First-principles data

We ran DFT-PBEsol on alpha-MoB2 (space group P6/mmm) and found that its density is 7.55 g/cm3 and its density of states at the Fermi level is 0.49 per eV per atom. In the lab, it shows a density of 7.8 g/cm³ (hexagonal).

We ran r2SCAN, of the electrons alone on NaSc(CN2)2 (space group P2/m) and found that its refractive index anisotropy (Δn) is 0.790 and its RI is 2.051.

We ran phonons alone in r2SCAN, at 300 K on Na4MgGe (space group P4/nmm) and found that its r2SCAN electron mean free path at room temperature is 16.0 nm.

We ran DFT-PBE on LiBeSi (space group P4/nmm) and found that its magnetic moment is 0.0 Bohr magnetons per atom.

We ran DFT-r2SCAN on Ti3N (space group P-31m) and found that its calculated band gap is 0.0 eV.

We ran r2SCAN+rVV10 on Ba2SrBiN (space group Amm2) and found that its magnetic moment is 0.0 Bohr magnetons per atom.

When CsGaS2-mC16 (space group C2/c) is calculated with G₀W₀@r2SCAN, before the exciton, the calculated G₀W₀ quasiparticle gap (excitonic effects neglected) is 5.21 eV.

We ran r2SCAN, from the optical spectrum on Pd2Sb2S5 (space group P-3m1) and found that its Drude plasma frequency is 1.83 eV.

We ran DFT-r2SCAN on LiFeAl2 (space group P4/mmm) and found that its magnetic moment is 0.0 Bohr magnetons per atom.

When Nb5Mo2Re (space group P4/mmm) is calculated with DFT-PBE, the enthalpy of formation is -0.2 eV per atom.

When Bi4Ga2Se9 (space group C2/m) is calculated with DFT-HSE06, the calculated minimum vertical gap between the valence and conduction bands is 1.85 eV and the calculated SOC-corrected band gap is 1.01 eV.

We ran DFT-r2SCAN on RbHTeO3 (space group P1) and found that its calculated minimum vertical gap between the valence and conduction bands is 4.11 eV.

When Li2Zn3Si (space group P63/mmc) is calculated with DFT-PBE, the magnetic moment is 0.0 Bohr magnetons per atom.

When SbSeS (space group R3m) is calculated with PBEsol with the coupling to phonons, the Sommerfeld constant γ is 6.28 mJ/(mol K²).

We ran DFT-r2SCAN on SrMgAsH (space group P3m1) (remark: without LO-TO splitting) and found that its ω_max(Γ) is 1012 cm^-1.

We ran r2SCAN, of the electrons alone, at long wavelengths on PaSbO4 (space group I41/amd) and found that its RI is 2.700 and its refractive index anisotropy (Δn) is 0.071.